DFT results

crystal; space group; case; theory; result
ordered Ta0.25Nb0.75N; C2/m; P = 10 GPa; r²SCAN; "a-axis length 10.23 Å; b-axis length 3.069 Å; c-axis lattice parameter 5.415 Å; calculated density 10.21 g cm⁻³; mean nearest-neighbour distance 2.134 Å; shortest Nb nearest-neighbour distance 2.176 Å"
S1 Te1 W1; R3m; -; optB88-vdW; atomic volume 22.3 A^3/atom